Computed values

With r2SCAN, we obtain for Aurivillius-phase Bi2NbO5F (Pca2_1) a longitudinal e_max of 8.48 C m⁻², a maximum longitudinal piezoelectric strain coefficient of 75.3 pC/N, a largest piezoelectric shear constant d of 147 pC/N, an absolute hydrostatic piezoelectric constant d_h of 65.8 pC/N, a highest longitudinal piezoelectric coefficient g of 43.9 mV m/N and a square of the maximum thickness-mode electromechanical coupling factor of 34.7 %.
With r2SCAN+rVV10 and r2SCAN, we obtain for SrLaAsTe (R3m) a longitudinal e_max of 0.19 C m⁻², a maximum longitudinal piezoelectric strain coefficient of 1.9 pC/N, a largest piezoelectric shear constant d of 3.8 pC/N, an absolute hydrostatic piezoelectric constant d_h of 0.2 pC/N, a highest longitudinal piezoelectric coefficient g of 15.5 mV m/N and a square of the maximum thickness-mode electromechanical coupling factor of 0.2 %.
Calculations on K2ReH9 (potassium nonahydridorhenate(VII)) (P-62m) with r2SCAN yield a longitudinal e_max of 0.15 C m⁻², a maximum longitudinal piezoelectric strain coefficient of 8.4 pC/N, a largest piezoelectric shear constant d of 16.7 pC/N, an absolute hydrostatic piezoelectric constant d_h of 0.0 pC/N, a highest longitudinal piezoelectric coefficient g of 135 mV m/N and a square of the maximum thickness-mode electromechanical coupling factor of 1.1 %.
Calculations on ordered In0.5Ga0.5As (I-42d) with r2SCAN+rVV10 and r2SCAN yield a longitudinal e_max of 0.14 C m⁻², a maximum longitudinal piezoelectric strain coefficient of 1.5 pC/N, a largest piezoelectric shear constant d of 2.7 pC/N, an absolute hydrostatic piezoelectric constant d_h of 0.0 pC/N, a highest longitudinal piezoelectric coefficient g of 11.2 mV m/N and a square of the maximum thickness-mode electromechanical coupling factor of 0.1 %.
With r2SCAN+rVV10 and r2SCAN, we obtain for Ag2HgGeTe2S2 (C2) a longitudinal e_max of 0.48 C m⁻², a maximum longitudinal piezoelectric strain coefficient of 14.1 pC/N, a largest piezoelectric shear constant d of 29.3 pC/N, an absolute hydrostatic piezoelectric constant d_h of 0.0 pC/N, a highest longitudinal piezoelectric coefficient g of 95.9 mV m/N and a square of the maximum thickness-mode electromechanical coupling factor of 2.7 %.
Calculations on Ga7BN8 (Cm) with r2SCAN yield a longitudinal e_max of 0.63 C m⁻², a maximum longitudinal piezoelectric strain coefficient of 1.9 pC/N, a largest piezoelectric shear constant d of 3.2 pC/N, an absolute hydrostatic piezoelectric constant d_h of 0.1 pC/N, a highest longitudinal piezoelectric coefficient g of 19.4 mV m/N and a square of the maximum thickness-mode electromechanical coupling factor of 0.9 %.
Calculations on MgInAlF6 (P312) with r2SCAN yield a longitudinal e_max of 0.23 C m⁻², a maximum longitudinal piezoelectric strain coefficient of 5.2 pC/N, a largest piezoelectric shear constant d of 10.5 pC/N, an absolute hydrostatic piezoelectric constant d_h of 0.0 pC/N, a highest longitudinal piezoelectric coefficient g of 68.7 mV m/N and a square of the maximum thickness-mode electromechanical coupling factor of 0.8 %.
Calculations on Ba3Mo2O8 (C2) with r2SCAN+U and HSE06 yield a longitudinal e_max of 1.26 C m⁻², a maximum longitudinal piezoelectric strain coefficient of 29.2 pC/N, an absolute hydrostatic piezoelectric constant d_h of 15.7 pC/N, a highest longitudinal piezoelectric coefficient g of 137 mV m/N, a square of the maximum thickness-mode electromechanical coupling factor of 9.9 % and a maximum clamped-film piezoelectric constant e_31,f of 1.02 C m⁻².